compound, space group, case, theory, result
tetragonal Th2O2SeS, P4mm, temperature: 300, "self-consistent phonons (a learned potential corrected by PBEsol, on DFT's structure as the potential relaxed it when warm)", "lowest static frequency in the superlattice at 300 K by SCPH in a potential corrected to PBEsol 44 cm⁻¹; static frequency of the softest mode that doubles the cell at 300 K by SCPH in a potential corrected to PBEsol 44 cm⁻¹; static frequency of the lowest optical mode at Γ at 300 K by SCPH in a potential corrected to PBEsol 89 cm⁻¹; static frequency of the lowest optical mode at Γ, if it's polar, at 300 K by SCPH in a potential corrected to PBEsol 89 cm⁻¹; anharmonicity σ at 300 K by SCPH in a potential corrected to PBEsol 0.20; volume at 300 K by SCPH in a potential corrected to PBEsol 18.14 Å³ per atom"
NaPbBi2, P4/mmm, -, r²SCAN+rVV10, density 9.14 g/cm³; energy above competing phases 23 meV/atom; cohesive energy 2.50 eV/atom; states at Fermi level 0.40 per eV per atom